DFT results

[vdW-DF2] Be5MgS2Te4 (space group P3m1): average electron effective mass = 0.33 mₑ
[DFT-HSE06] Sr4Sb3AsH4 (space group Cm): average electron effective mass = 0.40 mₑ
[r2SCAN+D3(BJ)-ATM] ordered In0.25Ga0.5Al0.25Sb (space group R3m) (remark: doubtful: the gap is so narrow that the bands may be inverted): average electron effective mass = 0.03 mₑ
[DFT-HSE06] Al3Sc4N7 (space group R3m): average electron effective mass = 0.40 mₑ
[DFT (LDA)] ZnAgCuGeS4 (space group I-4) (remark: doubtful: the gap is so narrow that the bands may be inverted): average electron effective mass = 0.08 mₑ
[vdW-DF] ordered Mg0.5Cd0.5CN2 (space group R-3m), 1/1 SL: average electron effective mass = 0.86 mₑ
[LAK] InAuTi (space group F-43m): average electron effective mass = 0.90 mₑ
[mBEEF] ordered Mg0.2Zn0.8S (space group R-3m): average electron effective mass = 0.25 mₑ
[DFT-HSE06] HfZnAg2Te4 (space group I-42m): average electron effective mass = 0.51 mₑ
[HLE16] In2LiAgSe4 (space group I-4): average electron effective mass = 0.29 mₑ
[r2SCAN+D3(BJ)-ATM] VTaZn3O8 (space group Cmc2_1) (remark: doubtful): average electron effective mass = 4.69 mₑ
[DFT (LDA)] ordered Na0.6Li0.4I (space group Imm2): average electron effective mass = 0.29 mₑ